{"compound": "CsCdInP2 (100)", "space_group": "C2/m", "system": "13.7 Å slab", "method": "HSE06 hybrid DFT", "conduction band minimum below the vacuum level [eV]": 2.53}
{"compound": "SrAgBiSe3 (010)", "space_group": "P21/m", "system": "4.2 Å slab", "method": "DFT-LDA", "conduction band minimum below the vacuum level [eV]": 3.75}
{"compound": "Cs2AuBr7 (100)", "space_group": "I4/mmm", "system": "8.0 Å slab", "method": "HSE06 hybrid DFT", "conduction band minimum below the vacuum level [eV]": 4.75}
{"compound": "BaZnO2 (010)", "space_group": "Pna21", "system": "3.7 Å slab", "method": "DFT (PBEsol)", "conduction band minimum below the vacuum level [eV]": 1.41}
{"compound": "Pb2Sn2SeTe3 (10-10)", "space_group": "R-3m", "system": "3.8 Å slab", "method": "HSE06 hybrid DFT", "conduction band minimum below the vacuum level [eV]": 4.34}
{"compound": "Ca2PbBr6", "system": "Cl substituting for Br (next to 1 Ca and 2 Pb) in a sheet, 1 in 18", "method": "r2SCAN meta-GGA", "conduction band minimum below the vacuum level [eV]": 3.29}
{"compound": "Ti2TeSe6", "space_group": "C2/m", "system": "atomically thin sheet, 3L", "method": "rVV10", "conduction band minimum below the vacuum level [eV]": 5.38}
{"compound": "Sr2Sc2O5 (010)", "space_group": "C2/m", "system": "4.1 Å slab", "method": "DFT (PBEsol)", "conduction band minimum below the vacuum level [eV]": 1.46}
{"compound": "LiCaGaF6 (11-20)", "space_group": "P312", "system": "10.2 Å slab", "method": "r2SCAN-L", "conduction band minimum below the vacuum level [eV]": 2.80}
{"compound": "CdInSbSe", "system": "(11-20)-oriented film, thickness t ≈ 9 Å (ordered-cell indices), P substitution at the outermost Sb sites", "method": "r2SCAN meta-GGA", "conduction band minimum below the vacuum level [eV]": 4.16}
{"compound": "Cs2TlAs", "space_group": "P21/m", "system": "(010) surface, 9.9 Å film", "method": "DFT (PBEsol)", "conduction band minimum below the vacuum level [eV]": 1.92}
{"compound": "FeBi2SnO6", "space_group": "P21/c", "system": "(010) surface, 12.0 Å film", "method": "DFT (PBEsol)", "conduction band minimum below the vacuum level [eV]": 4.02}